amorphous SiO$_{2}$ with 4.1 OH/nm², reaction O-H* + Hf(NEtMe)4 → O-Hf(NEtMe)3* + HNEtMe (Hf(NEtMe)4 = tetrakis(ethylmethylamido)hafnium) at a full inhibitor layer of acetic acid (bound by AcOH + OH* → C2H3O2* + H2O; 3.4 per nm²), 10 Pa gas pressure, 1.45 nm² cell | transition-state theory on rev-vdW-DF2//r2SCAN+rVV10 (remark: not checked against measurements; from a constrained structure, not a true saddle; one patch of a glass that a learned potential made; the slab has a lower form; with estimated vibrations) | log10 of the net rate per site in s⁻¹, ignoring competing reactions (150 °C): -5.4 | log10 of the net rate per site in s⁻¹, ignoring competing reactions (250 °C): -5.9 | log10 of the net rate per site in s⁻¹, ignoring competing reactions (350 °C): -6.2